Computed values

Formula	Space group	Method	Result
SrRhZn3	C2/m	DFT (r2SCAN)	spectral width of the hyperbolic regime 0.00 eV; mean ε2 over 800–2500 nm (interband only, no Drude term) 34
Hf6ZnIn2	P-62m	DFT (r2SCAN)	unscreened Drude plasma energy 3.86 eV; smallest principal value of unscreened ħω_p 1.70 eV; lowest plasmon energy 15.53 eV; −Re(ε)/Im(ε) at a wavelength of 633 nm 0.10; solar absorptivity of the opaque material 45 %; luminous transmittance of a 10 nm thick film 25 %
monoclinic K₆HBr₃Cl₂	#12	r²SCAN+rVV10	average partial charge on potassium by Bader partitioning 0.83 e; average partial charge on hydrogen by Bader partitioning -0.79 e; average partial charge on bromine by Bader partitioning -0.83 e; average partial charge on chlorine by Bader partitioning -0.85 e
monoclinic LaTiTa₃O₁₁	#5	r²SCAN+SOC	spin splitting of the valence band 0.00 meV; valence-band spin-splitting coefficient α 0.06 eV Å; conduction-band spin splitting Δc 64 meV
monoclinic KMnSbSe₃	#11	r²SCAN+rVV10	3p orbital population per K atom (occupied states) 6.0; centroid of the occupied K 3p PDOS (E_VBM = 0) -13.63 eV; 3d orbital population per Mn atom (occupied states) 5.4; centroid of the occupied Mn 3d PDOS (E_VBM = 0) -2.50 eV; 5s orbital population per Sb atom (occupied states) 1.9; centroid of the occupied Sb 5s PDOS (E_VBM = 0) -7.98 eV
triclinic C₁₂H₈BrCuN₂	#2	r²SCAN+rVV10	2p orbital population per N atom (occupied states) 3.2; centroid of the occupied N 2p PDOS (E_VBM = 0) -6.06 eV; 1s orbital population per H atom (occupied states) 0.6; centroid of the occupied H 1s PDOS (E_VBM = 0) -7.37 eV; 3d orbital population per Cu atom (occupied states) 9.7; centroid of the occupied Cu 3d PDOS (E_VBM = 0) -1.02 eV
tetragonal ordered Sr₀.₅Ca₀.₅Au	#123	DFT (r2SCAN)	unscreened Drude plasma energy 6.03 eV; lowest plasmon energy 10.77 eV; −Re(ε)/Im(ε) at a wavelength of 633 nm 1.0; solar absorptivity of the opaque material 35 %; luminous transmittance of a 10 nm thick film 64 %; spectral width of the hyperbolic regime 0.00 eV
orthorhombic PtAgAu₂	#65	DFT (r2SCAN)	ε2^inter(3 eV) 9.6; ε2^inter(5 eV) 5.5
orthorhombic MoNiIr₂	#59	DFT (r2SCAN)	average partial charge on molybdenum by Bader partitioning 1.13 e; average partial charge on nickel by Bader partitioning 0.06 e; average partial charge on iridium by Bader partitioning -0.60 e
rhombohedral NaBa₃AuO₆	#167	DFT (r2SCAN)	average Bader volume of Na 8.4 Å3; average Bader volume of Ba 23.5 Å3; average Bader volume of Au 12.0 Å3; average Bader volume of O 14.6 Å3
monoclinic AgCuScF₆	#15	DFT (r2SCAN)	effective mass of electrons along the crystallographic b axis 41 mₑ
tetragonal SrCr₂As₂	#139	DFT (r2SCAN)	shear modulus μ 29.5 GPa; Young's modulus E 75.6 GPa; Poisson ratio 0.28; crystallographic density Dx 5.43 g/cc; bulk modulus under hydrostatic loading 58.0 GPa; universal anisotropy factor AU 0.20